Relaxed structures from a DFT study of Au on Al's site at the Sb core of the 30° Shockley partial in AlSb (F-43m)

They can include metastable forms and reference structures, such as a clean host or a free molecule. Learned potentials proposed many of the starting structures, and made any amorphous part.

The defect in the dipole's cell (Al287AuSb288, charge -3, net moment 1 μB), relaxed in r2SCAN:
576
Lattice="23.3494 -21.4254 1.0394 22.1577 21.4254 -0.9375 0 0 17.4789" pbc="T T T"
Sb 13.609 10.248 -0.408
Al 16.149 11.128 -0.269
Al 31.297 11.15 -0.322
Sb 18.719 6.671 -0.224
Sb 26.307 6.67 -0.18
Al 21.244 7.555 -0.181
Al 28.821 7.559 -0.235
Sb 21.226 10.233 -0.192
Sb 28.792 10.229 -0.236
Al 23.75 11.122 -0.182
Sb 16.181 13.813 -0.235
Al 18.72 14.697 -0.154
Al 26.276 14.692 -0.169
Al 26.376 3.998 -0.122
Sb 23.755 13.797 -0.139
Sb 18.787 17.374 -0.058
Sb 26.304 17.364 -0.08
Al 21.326 18.281 -0.027
Sb 14.094 -0.516 0.081
Al 16.517 0.417 0.05
Al 29.266 -3.115 0.249
Al 14.165 -3.14 0.322
Sb 34.463 -3.904 0.414
Al 11.693 -6.842 0.507
Al 34.444 -6.61 0.519
Sb 11.726 -4.225 0.52
Sb 9.142 -7.627 0.653
Al 6.657 -3.148 0.791
Al 37.025 -3.063 0.911
Sb 6.667 -0.464 1.007
Al 4.233 0.48 1.08
Sb 44.875 -0.463 1.18
Al 42.385 0.447 1.24
Sb 4.611 3.14 1.329
Sb 37.192 -0.403 1.37
Al 7.197 3.992 1.395
Sb 7.242 6.683 1.499
Al 37.578 4.082 1.62
Sb 37.621 6.741 1.661
Al 9.795 7.554 1.685
Sb 12.43 3.042 1.774
Sb 35.069 3.262 1.812
Sb 14.901 6.666 1.847
Al 32.585 7.624 1.809
Sb 32.57 10.28 1.838
Al 12.343 11.172 1.752
Al 14.949 3.974 1.916
Sb 30.092 6.681 1.941
Al 17.432 7.555 1.946
Sb 17.425 10.239 1.929
Sb 10.425 -0.675 2.016
Sb 20.067 3.109 2.048
Al 30.153 4.006 2.004
Sb 22.523 6.67 2.011
Al 25.041 7.558 2.006
Sb 25.013 10.231 1.998
Al 19.957 11.124 1.99
Al 27.532 11.121 1.957
Sb 19.976 13.803 2.033
Sb 27.528 13.789 1.997
Sb 32.739 -0.448 2.118
Sb 27.649 3.11 2.067
Al 22.583 3.995 2.072
Al 22.505 14.697 2.056
Al 25.084 18.282 2.129
Sb 25.302 -0.458 2.214
Al 12.845 0.4 2.191
Al 20.255 0.438 2.236
Al 27.808 0.438 2.178
Sb 22.557 17.373 2.151
Sb 17.771 -0.458 2.265
Sb 20.396 -18.298 2.399
Al 22.919 -17.392 2.364
Sb 22.993 -14.715 2.443
Al 22.99 -6.688 2.446
Sb 22.928 -4.015 2.37
Al 17.879 -3.127 2.399
Al 25.446 -3.129 2.376
Al 17.975 -13.805 2.507
Al 25.525 -13.826 2.454
Sb 17.979 -11.137 2.533
Sb 25.549 -11.147 2.482
Al 28.083 -10.262 2.53
Al 20.496 -10.248 2.484
Sb 20.472 -7.577 2.463
Sb 28.073 -7.582 2.498
Sb 15.396 -4.067 2.499
Sb 30.562 -4.007 2.477
Al 33.088 -3.073 2.53
Al 15.436 -6.723 2.553
Al 30.605 -6.685 2.577
Al 10.421 -3.271 2.635
Al 35.053 0.723 2.62
Sb 33.162 -11.17 2.685
Al 12.943 -10.294 2.675
Sb 12.934 -7.644 2.704
Sb 35.714 -7.552 2.737
Al 7.885 -6.744 2.855
Sb 7.898 -4.088 2.926
Al 38.264 -6.7 2.979
Sb 38.322 -4.02 3.072
Al 8.18 0.425 3.057
Al 40.886 -3.143 3.175
Sb 3.04 -0.461 3.259
Al 0.563 0.457 3.315
Sb 41.143 -0.473 3.409
Al 38.648 0.4 3.51
Sb 8.508 3.07 3.573
Sb 38.799 3.101 3.755
Al 11.101 3.894 3.902
Sb 11.073 6.61 3.894
Al 36.368 7.616 3.867
Al 33.866 4.184 4.008
Sb 33.828 6.821 4.001
Al 13.607 7.542 4.01
Sb 13.609 10.245 3.962
Al 31.312 11.15 4.045
Sb 18.719 6.67 4.148
Al 28.83 7.574 4.131
Sb 28.799 10.243 4.132
Al 16.148 11.132 4.103
Sb 16.172 13.819 4.138
Sb 16.253 3.1 4.151
Sb 31.423 3.111 4.176
Al 18.778 3.989 4.217
Al 26.378 4 4.245
Sb 26.317 6.674 4.188
Al 21.246 7.556 4.189
Sb 21.229 10.235 4.177
Al 23.755 11.128 4.187
Sb 23.77 13.804 4.227
Al 18.713 14.697 4.221
Al 26.294 14.703 4.199
Al 31.518 0.416 4.327
Sb 23.869 3.109 4.267
Sb 18.772 17.375 4.324
Sb 26.347 17.38 4.281
Sb 21.547 -0.455 4.416
Sb 29.02 -0.456 4.407
Al 16.436 0.428 4.403
Al 24.042 0.438 4.395
Al 21.311 18.28 4.35
Sb 24.161 -18.29 4.544
Al 21.659 -3.126 4.549
Sb 13.933 -0.484 4.483
Al 19.144 -17.401 4.601
Al 26.707 -17.391 4.559
Sb 26.782 -14.711 4.643
Al 21.735 -13.825 4.637
Sb 24.26 -7.581 4.64
Sb 19.155 -4.022 4.583
Sb 26.73 -4.022 4.584
Al 29.253 -3.118 4.626
Sb 19.216 -14.723 4.675
Al 29.33 -13.834 4.711
Sb 21.753 -11.148 4.666
Sb 29.361 -11.145 4.729
Al 16.726 -10.26 4.735
Al 24.278 -10.257 4.663
Sb 16.706 -7.599 4.727
Al 19.211 -6.691 4.653
Al 26.787 -6.697 4.668
Al 14.112 -3.149 4.657
Sb 14.215 -11.158 4.836
Al 31.901 -10.249 4.845
Sb 31.914 -7.552 4.788
Sb 34.48 -3.903 4.779
Al 11.651 -6.71 4.874
Al 34.449 -6.611 4.886
Sb 11.614 -4.039 4.884
Sb 9.141 -7.614 5.024
Al 6.72 -3.144 5.155
Al 35.111 0.722 5.235
Al 37.064 -3.098 5.261
Sb 6.932 -0.462 5.279
Al 4.423 0.45 5.386
Sb 44.81 -0.463 5.582
Sb 37.422 -0.471 5.721
Al 42.317 0.448 5.651
Sb 4.64 3.126 5.686
Al 7.215 3.981 5.758
Sb 7.252 6.674 5.854
Al 37.603 4.084 5.96
Sb 37.63 6.743 6.03
Sb 35.113 3.237 6.136
Al 9.805 7.534 6.051
Al 12.343 11.169 6.122
Sb 12.41 3.052 6.177
Sb 14.9 6.662 6.226
Al 32.58 7.64 6.213
Sb 32.568 10.294 6.224
Al 14.946 3.97 6.309
Al 30.144 4.015 6.342
Sb 30.088 6.69 6.311
Al 17.434 7.553 6.319
Sb 17.427 10.237 6.296
Al 27.533 11.122 6.329
Sb 20.075 3.111 6.424
Sb 27.642 3.112 6.437
Al 22.592 3.995 6.443
Sb 22.525 6.671 6.38
Al 25.044 7.559 6.373
Sb 25.015 10.232 6.367
Al 19.96 11.123 6.359
Sb 19.985 13.802 6.398
Sb 27.528 13.791 6.372
Al 22.514 14.699 6.421
Sb 32.956 -0.388 6.472
Sb 22.577 17.375 6.509
Al 25.107 18.289 6.487
Sb 17.757 -0.455 6.586
Sb 25.28 -0.461 6.607
Al 20.251 0.439 6.571
Al 27.773 0.44 6.58
Al 22.91 -17.393 6.739
Sb 22.929 -4.019 6.749
Al 12.667 0.407 6.653
Sb 20.382 -18.298 6.775
Sb 22.989 -14.715 6.816
Al 25.52 -13.82 6.827
Sb 20.474 -7.579 6.841
Al 22.99 -6.691 6.821
Sb 15.376 -4.036 6.842
Sb 30.586 -3.981 6.841
Al 17.872 -3.126 6.753
Al 25.445 -3.131 6.752
Al 17.983 -13.808 6.876
Sb 17.985 -11.143 6.91
Sb 25.549 -11.14 6.852
Al 28.085 -10.254 6.901
Al 20.499 -10.249 6.858
Sb 28.082 -7.572 6.867
Al 15.429 -6.702 6.905
Al 30.615 -6.665 6.944
Al 33.119 -3.037 6.887
Sb 33.166 -11.185 7.048
Al 12.939 -10.277 7.023
Sb 12.926 -7.623 7.026
Sb 35.71 -7.554 7.109
Al 7.883 -6.738 7.233
Al 10.403 -3.232 7.151
Sb 7.889 -4.084 7.327
Al 38.257 -6.698 7.36
Sb 38.304 -4.015 7.469
Al 40.865 -3.135 7.558
Sb 10.437 -0.64 7.578
Sb 3.127 -0.452 7.557
Al 8.067 0.448 7.564
Al 0.633 0.454 7.635
Sb 41.048 -0.458 7.83
Al 38.547 0.476 7.969
Sb 8.478 3.094 7.964
Sb 38.783 3.149 8.139
Al 36.364 7.622 8.233
Al 11.081 3.892 8.316
Sb 11.067 6.609 8.273
Sb 13.61 10.245 8.331
Al 33.864 4.063 8.35
Sb 33.853 6.733 8.358
Al 13.602 7.543 8.388
Al 31.299 11.163 8.418
Sb 16.264 3.103 8.531
Sb 31.388 3.139 8.535
Sb 18.724 6.678 8.52
Al 28.823 7.565 8.504
Sb 21.23 10.238 8.548
Sb 28.795 10.236 8.504
Al 16.151 11.126 8.472
Sb 16.182 13.811 8.503
Al 31.604 0.476 8.616
Sb 23.867 3.107 8.642
Al 18.782 3.998 8.591
Al 26.378 4.001 8.618
Sb 26.309 6.674 8.56
Al 21.25 7.56 8.559
Al 23.755 11.129 8.557
Sb 23.765 13.805 8.599
Al 18.722 14.697 8.585
Al 26.287 14.705 8.571
Sb 29.098 -0.446 8.745
Sb 18.792 17.374 8.68
Sb 26.328 17.379 8.656
Al 21.334 18.281 8.71
Sb 14.053 -0.467 8.806
Sb 21.5 -0.454 8.786
Al 16.523 0.432 8.774
Al 24.002 0.434 8.771
Sb 24.178 -18.292 8.903
Al 26.723 -17.397 8.917
Al 21.641 -3.125 8.917
Al 19.145 -17.395 8.981
Sb 26.79 -14.716 9.003
Al 21.736 -13.823 9.011
Sb 21.758 -11.146 9.038
Al 24.282 -10.255 9.036
Sb 24.268 -7.579 9.011
Al 19.195 -6.686 9.02
Al 26.795 -6.691 9.037
Sb 19.132 -4.016 8.952
Sb 26.742 -4.014 8.954
Al 14.12 -3.14 9.031
Al 29.267 -3.113 8.991
Sb 19.216 -14.718 9.051
Al 29.337 -13.844 9.074
Sb 29.362 -11.152 9.093
Al 16.713 -10.256 9.098
Sb 16.686 -7.591 9.086
Sb 14.194 -11.138 9.205
Al 31.9 -10.249 9.204
Sb 31.909 -7.552 9.152
Sb 34.463 -3.904 9.153
Al 11.69 -6.803 9.254
Al 34.443 -6.61 9.257
Sb 11.679 -4.178 9.269
Sb 9.145 -7.612 9.396
Al 6.685 -3.118 9.54
Al 37.024 -3.063 9.65
Sb 6.777 -0.435 9.739
Al 4.311 0.465 9.797
Sb 44.892 -0.463 9.917
Al 42.397 0.446 9.978
Sb 37.189 -0.403 10.111
Sb 4.62 3.135 10.064
Al 7.201 3.99 10.152
Sb 7.246 6.683 10.232
Al 37.577 4.082 10.359
Sb 37.621 6.742 10.399
Al 9.795 7.561 10.417
Al 32.585 7.63 10.548
Al 12.344 11.175 10.49
Sb 12.42 3.046 10.562
Sb 35.069 3.262 10.551
Sb 14.902 6.668 10.597
Sb 32.57 10.287 10.576
Al 14.941 3.976 10.686
Al 30.154 4.009 10.744
Sb 30.093 6.684 10.68
Al 17.433 7.557 10.692
Al 25.041 7.559 10.746
Sb 17.427 10.241 10.67
Sb 25.014 10.233 10.738
Al 19.959 11.127 10.73
Al 27.532 11.125 10.698
Sb 27.529 13.793 10.738
Sb 20.068 3.112 10.799
Sb 27.649 3.111 10.807
Al 22.584 3.996 10.814
Sb 22.523 6.671 10.752
Sb 19.98 13.806 10.772
Al 22.51 14.7 10.794
Sb 10.383 -0.645 10.878
Sb 32.74 -0.449 10.858
Al 27.807 0.439 10.918
Sb 22.568 17.376 10.888
Al 25.098 18.287 10.867
Sb 25.301 -0.457 10.956
Sb 17.737 -0.449 11.003
Al 12.795 0.391 10.998
Al 20.23 0.439 10.962
Sb 20.401 -18.299 11.139
Al 22.925 -17.395 11.103
Sb 22.927 -4.014 11.111
Al 17.858 -3.12 11.131
Al 25.445 -3.128 11.117
Sb 22.997 -14.718 11.183
Al 17.975 -13.803 11.248
Al 25.529 -13.828 11.194
Sb 25.551 -11.149 11.222
Al 20.495 -10.246 11.224
Sb 20.471 -7.575 11.204
Sb 28.074 -7.584 11.237
Al 22.989 -6.687 11.186
Sb 15.366 -4.037 11.221
Sb 30.563 -4.007 11.217
Sb 17.979 -11.136 11.274
Al 28.085 -10.264 11.269
Al 15.423 -6.697 11.276
Al 30.605 -6.686 11.316
Al 33.089 -3.073 11.269
Sb 33.163 -11.165 11.411
Al 12.936 -10.266 11.418
Al 10.41 -3.21 11.435
Al 35.052 0.724 11.36
Sb 12.919 -7.61 11.457
Sb 35.715 -7.55 11.474
Al 7.884 -6.733 11.601
Al 38.265 -6.699 11.717
Sb 7.9 -4.08 11.679
Sb 38.324 -4.019 11.81
Al 40.889 -3.143 11.912
Al 8.212 0.437 11.901
Sb 3.088 -0.456 11.984
Al 0.599 0.453 12.044
Sb 41.146 -0.473 12.144
Al 38.651 0.4 12.246
Sb 8.509 3.096 12.328
Sb 38.801 3.101 12.492
Sb 11.066 6.646 12.621
Al 36.367 7.62 12.603
Al 11.101 3.939 12.698
Al 33.866 4.185 12.746
Sb 33.828 6.823 12.739
Sb 13.612 10.256 12.7
Al 13.603 7.556 12.757
Al 16.15 11.139 12.843
Al 31.312 11.154 12.784
Sb 16.238 3.096 12.909
Sb 31.423 3.111 12.915
Sb 18.717 6.671 12.892
Sb 26.316 6.674 12.928
Al 21.242 7.556 12.929
Al 28.829 7.574 12.87
Sb 21.229 10.235 12.917
Sb 28.799 10.243 12.871
Al 23.753 11.127 12.926
Sb 16.175 13.825 12.877
Al 26.29 14.702 12.94
Sb 23.867 3.108 13.009
Al 18.757 3.988 12.962
Al 26.376 3.999 12.985
Sb 23.767 13.803 12.967
Al 18.716 14.701 12.959
Sb 26.341 17.378 13.027
Sb 21.526 -0.453 13.147
Sb 29.019 -0.457 13.147
Al 16.371 0.411 13.148
Al 24.026 0.436 13.13
Al 31.518 0.416 13.067
Sb 18.775 17.378 13.062
Al 21.314 18.282 13.085
Sb 24.169 -18.292 13.281
Al 19.147 -17.401 13.34
Al 26.714 -17.395 13.296
Sb 19.139 -4.014 13.318
Sb 26.729 -4.023 13.324
Al 21.646 -3.123 13.284
Sb 13.884 -0.445 13.278
Sb 19.217 -14.722 13.414
Sb 26.789 -14.714 13.381
Al 21.737 -13.824 13.375
Sb 21.754 -11.147 13.405
Al 24.279 -10.257 13.402
Sb 24.26 -7.581 13.379
Al 19.202 -6.682 13.388
Al 26.788 -6.698 13.407
Al 14.097 -3.079 13.388
Al 29.253 -3.12 13.366
Al 29.336 -13.836 13.451
Sb 29.363 -11.147 13.466
Al 16.721 -10.245 13.469
Sb 16.694 -7.581 13.454
Sb 31.916 -7.553 13.525
Sb 34.482 -3.903 13.518
Sb 14.214 -11.153 13.568
Al 31.904 -10.251 13.58
Al 11.641 -6.663 13.638
Al 34.451 -6.611 13.625
Sb 11.602 -3.991 13.681
Sb 9.143 -7.611 13.765
Al 6.713 -3.148 13.908
Al 37.065 -3.097 13.999
Al 35.111 0.723 13.974
Sb 6.914 -0.469 14.074
Al 4.418 0.451 14.155
Sb 44.82 -0.461 14.307
Al 42.325 0.448 14.382
Sb 4.637 3.128 14.429
Sb 37.423 -0.47 14.457
Al 7.211 3.988 14.505
Sb 7.254 6.68 14.599
Al 37.604 4.084 14.696
Sb 37.63 6.742 14.764
Al 9.807 7.547 14.791
Sb 12.374 3.028 14.889
Sb 35.113 3.238 14.874
Al 12.343 11.174 14.862
Al 14.863 3.97 15.033
Sb 14.902 6.669 14.962
Sb 30.087 6.687 15.049
Al 32.579 7.637 14.951
Sb 17.429 10.245 15.036
Sb 32.568 10.291 14.961
Al 30.143 4.013 15.081
Sb 22.52 6.667 15.12
Al 17.427 7.563 15.059
Al 25.039 7.552 15.112
Sb 25.007 10.224 15.107
Al 19.96 11.127 15.099
Al 27.525 11.109 15.068
Sb 19.983 13.805 15.138
Sb 27.513 13.774 15.113
Sb 32.957 -0.388 15.211
Sb 20.067 3.108 15.163
Sb 27.64 3.11 15.176
Al 22.582 3.991 15.183
Al 22.511 14.7 15.16
Sb 22.568 17.375 15.25
Al 25.095 18.288 15.228
Sb 17.741 -0.451 15.323
Sb 25.272 -0.462 15.341
Al 20.232 0.435 15.309
Al 27.767 0.438 15.317
Sb 20.384 -18.298 15.513
Al 22.912 -17.393 15.476
Sb 22.922 -4.017 15.483
Al 17.857 -3.117 15.492
Al 25.439 -3.131 15.488
Au 12.619 0.409 15.491
Sb 22.991 -14.715 15.554
Al 17.981 -13.802 15.613
Al 25.523 -13.821 15.564
Sb 17.982 -11.135 15.644
Sb 25.551 -11.141 15.59
Al 28.088 -10.256 15.64
Al 20.497 -10.245 15.594
Sb 20.469 -7.575 15.575
Sb 28.083 -7.573 15.606
Al 15.426 -6.685 15.64
Al 22.986 -6.689 15.557
Sb 15.363 -4.024 15.568
Sb 30.588 -3.985 15.58
Al 33.12 -3.038 15.626
Al 30.617 -6.669 15.683
Sb 33.166 -11.175 15.789
Al 12.94 -10.283 15.758
Sb 12.932 -7.633 15.757
Sb 35.711 -7.55 15.848
Al 7.866 -6.764 15.971
Al 10.365 -3.222 15.974
Al 38.258 -6.696 16.099
Sb 7.867 -4.119 16.073
Sb 38.305 -4.013 16.208
Al 40.866 -3.133 16.295
Sb 3.096 -0.453 16.305
Al 8.002 0.427 16.378
Al 0.611 0.456 16.376
Sb 10.385 -0.63 16.558
Sb 41.051 -0.456 16.563
Al 38.548 0.476 16.704
Sb 8.468 3.083 16.705
Sb 38.783 3.15 16.877
Al 11.084 3.905 16.987
Sb 11.055 6.624 17.019
Al 36.366 7.614 16.969
Al 33.864 4.061 17.089
Sb 33.853 6.731 17.097
Al 13.594 7.545 17.115
Sb 16.24 3.088 17.24
Sb 31.387 3.137 17.273
Al 18.754 3.988 17.322
Al 31.602 0.475 17.354
Sb 23.865 3.105 17.379
Sb 21.498 -0.454 17.523
Sb 29.096 -0.448 17.481
Al 23.999 0.432 17.509
Sb 24.171 -18.291 17.645
Al 19.145 -17.393 17.718
Al 26.716 -17.394 17.655
Sb 26.789 -14.714 17.744
Al 21.735 -13.822 17.747
Sb 24.266 -7.578 17.748
Sb 19.132 -4.016 17.685
Sb 26.739 -4.014 17.69
Al 21.639 -3.124 17.655
Sb 19.215 -14.716 17.787
Al 29.338 -13.841 17.815
Sb 29.362 -11.15 17.836
Sb 21.756 -11.145 17.774
Al 16.712 -10.252 17.837
Al 24.281 -10.254 17.773
Sb 16.685 -7.586 17.822
Al 19.195 -6.685 17.759
Al 26.793 -6.691 17.775
Sb 14.198 -11.148 17.938
Al 31.901 -10.252 17.949
Sb 31.91 -7.554 17.896
